Relaxed structures from a DFT study of cleavage through a sheet of Cl on N sites in the (10-10) plane of TaN (P-6m2); WC-type structure, 2.95 Cl per nm² or 1 per 4 primitive cells of the plane, neutral cell, cut between atomic planes 1.70 Å apart, with N outermost on one side and Ta on the other

They can include metastable forms, forms that only their symmetry keeps from distorting, and reference structures, such as a clean host or a free molecule. Many lattices were held, and may come from another functional. Learned potentials proposed many of the starting structures, and made any amorphous part.

A slab (1 Cl, 19 N and 20 Ta atoms), relaxed in r2SCAN with the first 8 atoms held:
40
Lattice="0 -5.8717 0 5.7692 -2.9358 0 0 0 23.5" pbc="T T F"
Ta 0.002 -4.405 11.335
Ta 2.886 -4.405 11.335
Ta 0.002 -1.469 11.335
Ta 2.886 -1.469 11.335
N 1.444 -5.873 12.183
N 4.329 -5.873 12.183
N 1.444 -2.937 12.183
N 4.329 -2.937 12.183
N 2.887 -5.873 5.944
N 0.001 -2.937 5.944
N 2.887 -2.937 5.945
N 0.001 -0.001 5.945
Ta 4.329 -7.341 6.434
Ta 1.444 -4.405 6.434
Ta 4.329 -4.405 6.434
Ta 1.444 -1.469 6.434
Ta 2.886 -5.873 8.783
Ta 0.002 -2.937 8.783
Ta 2.886 -2.937 8.782
Ta 0.002 -0.001 8.782
N 4.329 -7.342 9.66
N 1.444 -4.405 9.658
N 4.329 -4.405 9.66
N 1.444 -1.469 9.658
Ta 2.891 -5.873 13.875
Ta 5.767 -5.873 13.875
Ta 2.891 -2.937 13.887
Ta 5.767 -2.937 13.887
N 1.444 -4.405 14.702
N 1.444 -1.469 14.702
N 4.329 -7.355 14.751
N 4.329 -4.392 14.751
Ta 2.839 -7.273 16.426
Ta 2.839 -4.474 16.426
Ta 0.049 -4.337 16.426
Ta 0.049 -1.538 16.426
N 1.447 -5.873 17.063
N 4.329 -5.873 17.087
N 1.441 -2.937 17.063
Cl 4.329 -2.937 17.917

A slab (1 Cl, 19 N and 20 Ta atoms), relaxed in r2SCAN with the first 8 atoms held:
40
Lattice="0 -5.8717 0 5.7692 -2.9358 0 0 0 23.5" pbc="T T F"
Ta 0 -4.405 11.335
Ta 2.885 -4.405 11.335
Ta 0 -1.469 11.335
Ta 2.885 -1.469 11.335
N 1.442 -5.873 12.183
N 4.327 -5.873 12.183
N 1.442 -2.937 12.183
N 4.327 -2.937 12.183
Cl 0 -0.001 4.61
N 0 -2.937 5.947
N 2.878 -5.873 6.005
N 2.891 -2.937 6.005
Ta 4.307 -7.301 6.422
Ta 1.462 -4.365 6.422
Ta 4.307 -4.444 6.422
Ta 1.462 -1.508 6.422
Ta 0 -0.001 8.718
Ta 2.885 -5.873 8.783
Ta 0 -2.937 8.779
Ta 2.884 -2.937 8.783
N 4.335 -7.348 9.647
N 1.434 -4.412 9.647
N 4.335 -4.398 9.647
N 1.434 -1.462 9.647
Ta 2.885 -5.873 13.89
Ta 0 -2.937 13.89
Ta 2.884 -2.937 13.89
Ta 0 -0.001 13.887
N 4.327 -7.341 14.727
N 1.442 -4.405 14.727
N 4.327 -4.404 14.727
N 1.442 -1.469 14.727
Ta 0 -4.404 16.488
Ta 2.885 -4.405 16.486
Ta 0 -1.47 16.488
Ta 2.885 -1.469 16.486
N 1.441 -5.873 17.086
N 4.327 -5.873 17.088
N 1.442 -2.937 17.088
N 4.328 -2.937 17.086

A periodic cell of the crystal with a sheet of the guest (1 Cl, 19 N and 20 Ta atoms), relaxed in r2SCAN with its height free:
40
Lattice="0 -5.8717 0 5.7692 -2.9358 0 0 -1.4679 12.851" pbc="T T T"
Ta 2.894 -4.404 0.859
Ta 5.76 -4.404 0.859
Ta 2.828 -7.34 0.963
Ta 0.057 -4.404 0.963
N 1.442 -5.872 1.747
N 4.327 -5.877 1.748
N 1.442 -2.936 1.747
N 4.327 -2.931 1.748
Ta 5.768 -8.812 3.455
Ta 2.886 -5.867 3.455
Ta 5.768 -5.867 3.455
Ta 2.886 -2.941 3.455
N 4.327 -7.34 4.304
N 1.443 -4.404 4.301
N 4.327 -4.404 4.301
N 1.442 -1.468 4.301
Ta 2.885 -7.341 5.996
Ta 0 -4.406 5.996
Ta 2.884 -4.402 5.998
Ta 0.001 -1.466 5.998
N 1.439 -5.872 6.849
N 4.327 -5.872 6.845
N 1.446 -2.936 6.849
N 4.327 -8.808 6.851
Ta 5.766 -8.807 8.547
Ta 2.886 -5.871 8.526
Ta 5.768 -5.871 8.526
Ta 2.888 -2.936 8.547
N 1.442 -7.339 9.383
N 4.327 -7.327 9.401
N 1.442 -4.404 9.383
N 4.327 -4.416 9.4
Ta 2.836 -7.277 11.075
Ta 2.836 -4.466 11.075
Ta 0.049 -4.341 11.075
Ta 0.049 -1.53 11.075
Cl 4.327 -8.807 12.016
N 1.438 -5.872 11.992
N 4.327 -5.872 11.955
N 1.446 -2.936 11.992
